compound	system	functional	result
gas-phase protolysis MoH2Cp2 + HBr → MoHCp2Br + H2	-	ωB97X-D3(BJ)	d(Mo–Br) of the new bond in the first product 2.60 angstrom; MBO(Mo–Br) for the new bond in the first product 0.81; q_Hirshfeld(Mo) in product 1 0.42 e; H–H bond distance (new bond, second product) 0.76 angstrom; Mayer bond order of the new H-H bond in the second product 1.00
gas-phase MoO2(CH3)Br + Al(CH3)3 ligand-exchange product complex before dissociation into MoO2(CH3)2 and Al(CH3)2Br	spin-zero state	ωB97X-D3(BJ)	Mo–Br distance (bond broken in the reaction) 2.80 angstrom; molybdenum-bromine bond order from Mayer analysis for the bond that the reaction breaks 0.55; Al–C distance (bond broken in the reaction) 4.09 angstrom; aluminum-carbon bond order from Mayer analysis for the bond that the reaction breaks 0.00; d(Mo–C) for the bond formed by the reaction 2.10 angstrom; Mo-C MBO (bond formed on reaction) 1.14